Computed values

[HSE06] Y2RuCo3 (#166): elastic modulus C44 = -162.8 GPa, highest spin magnetic moment among all atomic sites = 2.071 μ_B
[Stillinger-Weber (force field)] Cd2HgS2Te (I-4m2): elastic modulus C44 = 31.58 GPa, Poisson's ratio (Voigt–Reuss–Hill average) = 0.299, vL (polycrystal) = 3.789 km/s, isotropic aggregate VS = 2.029 km/s, Debye temperature from elastic constants = 223.0 K
[LDA] CuAu-ordered copper indium sulfide: elastic modulus C44 = 38.20 GPa, Poisson's ratio (Voigt–Reuss–Hill average) = 0.349, vL (polycrystal) = 4.941 km/s, isotropic aggregate VS = 2.381 km/s, Debye temperature from elastic constants = 292.9 K [expt.: CuInS2 (chalcopyrite, I-42d): Debye temperature = 264 K]
[SevenNet-0 (machine-learned potential)] RbScC2O6 (#148): elastic modulus C44 = 11.15 GPa, Poisson's ratio (Voigt–Reuss–Hill average) = 0.290, vL (polycrystal) = 4.862 km/s, isotropic aggregate VS = 2.645 km/s, Debye temperature from elastic constants = 362.7 K
[SevenNet-0 (machine-learned potential)] SrNiCu2 (#166): elastic modulus C44 = 11.87 GPa, Poisson's ratio (Voigt–Reuss–Hill average) = 0.319, vL (polycrystal) = 3.967 km/s, isotropic aggregate VS = 2.047 km/s, Debye temperature from elastic constants = 254.8 K
[Stillinger-Weber (force field)] Cd6Zn2Se5Te3 (#156): elastic modulus C44 = 22.66 GPa, Poisson's ratio (Voigt–Reuss–Hill average) = 0.290, vL (polycrystal) = 3.820 km/s, isotropic aggregate VS = 2.077 km/s, Debye temperature from elastic constants = 225.8 K
[SevenNet-0+D3(BJ) (machine-learned potential)] CdAl2SnO6 (#164): elastic modulus C44 = 55.91 GPa, Poisson's ratio (Voigt–Reuss–Hill average) = 0.305
[MACE-MPA-0 (machine-learned potential)] AuAl6Si2 (#189): elastic modulus C44 = 13.76 GPa, Poisson's ratio (Voigt–Reuss–Hill average) = 0.410, vL (polycrystal) = 4.995 km/s, isotropic aggregate VS = 1.946 km/s, Debye temperature from elastic constants = 256.3 K
[PET-MAD-S 1.6 (machine-learned potential)] In2S2Te (#109): elastic modulus C44 = 13.14 GPa, largest normal-mode wavenumber at the simulation cell's Brillouin-zone center = 337.5 cm-1, Poisson's ratio (Voigt–Reuss–Hill average) = 0.236, vL (polycrystal) = 2.825 km/s, isotropic aggregate VS = 1.661 km/s, Debye temperature from elastic constants = 173.1 K
[PET-OMat-S (machine-learned potential)] Li2TlSbBr6 (R-3): elastic modulus C44 = 4.67 GPa, Poisson's ratio (Voigt–Reuss–Hill average) = 0.289, vL (polycrystal) = 2.309 km/s, isotropic aggregate VS = 1.258 km/s, Debye temperature from elastic constants = 128.8 K
[PET-OMAD-S (machine-learned potential)] Ca3Mg3Ga2 (P-62m): elastic modulus C44 = 25.16 GPa, Poisson's ratio (Voigt–Reuss–Hill average) = 0.291, vL (polycrystal) = 4.513 km/s, isotropic aggregate VS = 2.450 km/s, Debye temperature from elastic constants = 274.3 K
[MACE-MPA-0+D3(BJ) (machine-learned potential)] Y2SSeH2 (#164): elastic modulus C44 = 71.75 GPa, Poisson's ratio (Voigt–Reuss–Hill average) = 0.212, vL (polycrystal) = 6.130 km/s, isotropic aggregate VS = 3.707 km/s, Debye temperature from elastic constants = 487.1 K